Be4Te3Se (space group Amm2) | HSE06 hybrid DFT (remark: doubtful: it includes the strain energy of another functional's geometry) | mixing energy relative to BeSe and BeTe in the P42/mnm structure 27.33 meV per atom